[ωB97M-V//ωB97X-D3(BJ)] the gas-phase dissociative electron attachment e⁻ + ZnFI → ZnF⁻ + I (remark: not checked against measurements): thermochemical reaction threshold ΔE(0 K) = 1.22 eV
[r2SCAN-D4//ωB97X-D3(BJ)] gas-phase ion-pair formation e⁻ + GeH2(tBu) → GeH(tBu)⁺ + H⁻ + e⁻ (remark: not checked against measurements): thermochemical reaction threshold ΔE(0 K) = 9.47 eV
[PBE0-D3(BJ)//ωB97X-D3(BJ)] In(SiH3)2⁺ + SiH3 + 2e⁻ channel in electron ionization of gas-phase In(SiH3)3 (remark: not checked against measurements): thermochemical reaction threshold ΔE(0 K) = 8.59 eV
[r2SCAN-D4//ωB97X-D3(BJ)] gas-phase dissociative electron attachment e⁻ + Rh(NMe2) → Rh + NMe2⁻ (remark: not checked against measurements; a ground state's spin is unsure; an atom's spin-orbit lowering may be too small): thermochemical reaction threshold ΔE(0 K) = 1.84 eV
[PBE0-D3(BJ)//ωB97X-D3(BJ)] gas-phase dissociative ionization e⁻ + OtBu → Me2CO⁺ + CH3 + 2 e⁻, parent molecule: tert-butoxyl radical (remark: not checked against measurements): thermochemical reaction threshold ΔE(0 K) = 9.60 eV
[ωB97M-V//ωB97X-D3(BJ)] CF3CO2⁻ + CF3CO channel of dissociative attachment to (CF3CO)2O in the gas phase, parent molecule: trifluoroacetic anhydride (remark: not checked against measurements): thermochemical reaction threshold ΔE(0 K) = -0.52 eV
[CCSD(T)//ωB97X-D3(BJ)] ZrF(OH)⁻ + OH channel of dissociative attachment to ZrF(OH)2 in the gas phase (remark: not checked against measurements): thermochemical reaction threshold ΔE(0 K) = 4.85 eV
[ωB97M-V//ωB97X-D3(BJ)] gas-phase ion-pair formation e⁻ + MoCpCl(CO) → MoCpCl⁻ + CO⁺ + e⁻ (remark: not checked against measurements): thermochemical reaction threshold ΔE(0 K) = 14.55 eV
[PBE0-D3(BJ)//ωB97X-D3(BJ)] gas-phase dissociative ionization e⁻ + SiF2(NHMe) → SiF2 + NHMe⁺ (rearranged) + 2 e⁻ (remark: not checked against measurements): thermochemical reaction threshold ΔE(0 K) = 8.46 eV
[B2GP-PLYP-D3(BJ)//ωB97X-D3(BJ)] dissociative electron capture by La(SH)3 in the gas phase giving La(SH)2 + SH⁻ (remark: not checked against measurements): thermochemical reaction threshold ΔE(0 K) = 1.82 eV
[ωB97M-V//ωB97X-D3(BJ)] ionizing electron–Au(NH3) collision yielding NH3⁺ + Au + 2e in the gas phase (remark: not checked against measurements): thermochemical reaction threshold ΔE(0 K) = 10.58 eV
[B2GP-PLYP-D3(BJ)//ωB97X-D3(BJ)] gas-phase dissociative ionization e⁻ + Ga(acac)2 → Ga(acac)⁺ + acac + 2 e⁻, acac: acetylacetonato (remark: not checked against measurements): thermochemical reaction threshold ΔE(0 K) = 9.92 eV
[B2GP-PLYP-D3(BJ)//ωB97X-D3(BJ)] gas-phase ion-pair formation e⁻ + GeF4(NCMe) → GeF3(NCMe)⁺ + F⁻ + e⁻, NCMe: acetonitrile (remark: not checked against measurements): thermochemical reaction threshold ΔE(0 K) = 8.61 eV
[ωB97M-V//ωB97X-D3(BJ)] the gas-phase ion-pair formation e⁻ + Si(OH)(OMe)3 → Si(OMe)3⁺ + OH⁻ + e⁻ (remark: not checked against measurements): thermochemical reaction threshold ΔE(0 K) = 10.19 eV
[PBE0-D3(BJ)//ωB97X-D3(BJ)] dissociative (e,2e) ionization of gas-phase TaO(OH) to OH⁺ and neutral TaO (remark: not checked against measurements): thermochemical reaction threshold ΔE(0 K) = 18.00 eV
[ωB97M-V//ωB97X-D3(BJ)] gas-phase ion-pair formation e⁻ + InMe3 → InMe2⁺ + CH3⁻ + e⁻ (remark: not checked against measurements): thermochemical reaction threshold ΔE(0 K) = 8.50 eV